First-principles data

Crystal	Space group	experiment	Functional	Remark	Formation energy per atom [eV/atom]
NaSr₂O₆I	Fm-3m	-	DFT (PBEsol)	-	-1.88
AuInSn	R-3m	-	DFT-LDA	doubtful: it includes the strain energy of another functional's geometry	-0.21
TaZnAl₂	P4/mmm	-	MS1	-	-0.18
ordered Si₀.₅Ge₀.₁₂₅Sn₀.₃₇₅	P-43m	-	SCAN	doubtful: it includes the strain energy of another functional's geometry	0.17
AlPOTeSe₂	P1	-	SevenNet-l3i5 (machine-learned potential)	-	-0.77
Hf2ZrSSe5	Cm	-	BEEF-vdW	-	-1.38
TiNiSi₂	P4/nmm	-	DFT (r2SCAN)	-	-0.58
Nb₂VZn	P4/mmm	-	rVV10	-	0.00
KNO2	Imm2	KNO2 (orthorhombic): formation enthalpy = -369.82 kJ/mol, or -0.95823 eV/atom (298.15 K)	GAM	-	-0.89
CuGaGe	F-43m	-	DFT (PBEsol)	-	-0.02
CsRbS	R-3m	-	DFT (PBEsol)	-	-1.05
NbMoN	P4/nmm	-	optB88-vdW	-	-1.05
RbSnInCl₆	P312	-	DFT (PBEsol)	-	-1.34
Ca₃SiO	Imma	-	DFT (PBEsol)	-	-1.54
defect chalcopyrite ZnAl₂Se₄	-	-	MS1	-	-0.89
Ga₂GeTe	I-42d	-	DFT (r2SCAN)	-	-0.24